Computed values

optB88-vdW//rev-vdW-DF2 gives N2 adsorbed on Mo(110) precovered with 8.9 Cl per nm² (1.12 nm² cell) (remark: the same calculation in rev-vdW-DF2 missed its lab check on clean surfaces; it binds differently on the clean surface) an adsorption energy penalty vs. the clean surface (positive = weaker binding) of 1.34 eV.

r2SCAN+rVV10//rev-vdW-DF2 gives CH2OH adsorbed on Ru(10-15) precovered with 1.8 (Cp) per nm² (1.69 nm² cell) (remark: the same calculation in rev-vdW-DF2 missed its lab check on clean surfaces; the clean surface's cell may differ in width) an adsorption energy penalty vs. the clean surface (positive = weaker binding) of 0.39 eV.

optB88-vdW//rev-vdW-DF2 gives SiH2I2 adsorbed on the Ni/Si-terminated (111) surface of NiSi at an acetylacetonate precoverage of 1.9 nm⁻² (1.54 nm² cell, acac: acetylacetonate) (remark: the same calculation in rev-vdW-DF2 missed its lab check on clean surfaces; an adsorbed state may be short-lived; the clean surface's cell may differ in width; it binds differently on the clean surface) an adsorption energy penalty vs. the clean surface (positive = weaker binding) of -0.06 eV.